DFT (PBEsol) run on P at the [1-210](20-21) STGB in hcp Ru (tilt axis [1-210], boundary plane (20-21)), one impurity atom per 0.72 nm² (remark: the same calculation in r2SCAN missed its lab check) finished: segregation energy at the most stable site, relative to a substitutional site in bulk Ru (negative = favorable segregation) = -1.32 eV